DFT results

Hg$_3$SnSe$_2$Te$_2$ (P4/mmm) | GGA-PBEsol | density of states within about 0.2 eV of the Fermi level: 0.400 states/eV per atom
Ru5Pt4Mn (P4/mmm), on the lattice of Fe5Pt4Mn | r²SCAN | density of states within about 0.2 eV of the Fermi level: 1.182 states/eV per atom
Ga$_3$AlN$_3$Sb (Pm) | WC | density of states within about 0.2 eV of the Fermi level: 0.184 states/eV per atom
Mo$_2$RhPt (Cmmm) | LAK | density of states within about 0.2 eV of the Fermi level: 0.664 states/eV per atom | mean Fermi velocity: 5.005 10⁵ m/s
1T-palladium diselenide, uniaxially strained by -2.4% along [0001] | r²SCAN | density of states within about 0.2 eV of the Fermi level: 0.374 states/eV per atom | mean Fermi velocity: 5.243 10⁵ m/s | energy relative to the unstrained cell: 1.291 meV/atom | uniaxial stress, positive in tension: -0.841 GPa
CoIn$_8$ (P$\bar{6}$2m), -0.75% (0001) biaxial strain | r²SCAN | density of states within about 0.2 eV of the Fermi level: 0.438 states/eV per atom | mean in-plane stress, positive in tension: -0.725 GPa
RhPt$_5$ (P4/mmm), +4.5% (001) biaxial strain | r²SCAN | density of states within about 0.2 eV of the Fermi level: 1.751 states/eV per atom | mean in-plane stress, positive in tension: 7.439 GPa
Nb$_2$MoTe$_6$ (C2/m), -0.5% (100) biaxial strain | r²SCAN+D3(BJ) | density of states within about 0.2 eV of the Fermi level: 0.308 states/eV per atom | energy relative to the unstrained cell: 0.492 meV/atom | mean in-plane stress, positive in tension: -0.440 GPa
InGa$_2$ (I4/mmm), uniaxially strained by +3% along [100] | AM05 (remark: doubtful: the k-mesh, or the interpolation on it, may be too coarse) | density of states within about 0.2 eV of the Fermi level: 0.395 states/eV per atom | mean Fermi velocity: 11.85 10⁵ m/s
VSn2S4Se2 (C2/m) | HSE06 | density of states within about 0.2 eV of the Fermi level: 0.242 states/eV per atom | spin polarisation near the Fermi level: 63.73 % | largest spin moment on one atom: 1.722 μB
Sc$_6$SnGeN (F$\bar{4}$3m) | GGA-PBEsol | density of states within about 0.2 eV of the Fermi level: 1.008 states/eV per atom
Pd$_6$In$_2$BiSb (P$\bar{6}$m2) | GGA-PBEsol | density of states within about 0.2 eV of the Fermi level: 0.505 states/eV per atom